crystal; case; functional; remark; result
sapphire (alumina); Pt_Al, charge -1, spin 1, about C3 symmetry, nucleus: Al with 6 O at 1.89 to 1.95 Å, 2.71 Å from the atom with the most spin; PBEsol on HSE06 geometries; the isotropic part lacks core polarization; "²⁷Al Fermi contact coupling A_iso -3.57 MHz; axial part b of the aluminum-27 hyperfine interaction (A∥ = A_iso + 2b) 0.62 MHz"
bare Ru(0001); band of the antisymmetric deformation of CH3 bonded to C (4 modes per cell) at the reacting site after the step ZnEt2 → ZnEt* + Et*, 1.0 nm² cell; PBEsol; "such values missed their lab check in r2SCAN+rVV10; the product may have lower forms"; intensity-weighted mean harmonic frequency 1397 cm⁻¹